Calculated properties

compound	system	method	remark	binding energy of the W 4f7/2 photoemission line (zero at the Fermi level, calibrated using one measured line) [eV]	XPS chemical shift of W 4f7/2 from the substrate component [eV]
pristine W(110)	surface W atom (bonded to 10 W, and to Cl of the adsorbate; level with the adsorbate-free surface's top heavy atom; one of 8 alike) beside reacted SnCl4 (split into Sn (on W) and 4 × Cl (on W)), 0.88 nm⁻² coverage	RPBE ΔSCF on r²SCAN+rVV10 geometries	its lab check passed, but had no case like this; other products may be lower	31.26	-0.13